{"formula": "a bilayer of α-In2Se3-type In2S3 (fourfold side up) on α-In2Se3-type In2S3 (fourfold side down) midway between AbBcA BaCcB and AbBcA CbAaC stacking", "case": "sites lettered from the bottom, anions in capitals, in an applied vertical field D/ε0, positive upward, atoms held fixed", "xc": "rev-vdW-DF2", "remark": "not checked against measurements", "energy relative to AbBcA BaCcB stacking at 2 V/nm [meV per unit cell]": 22.44}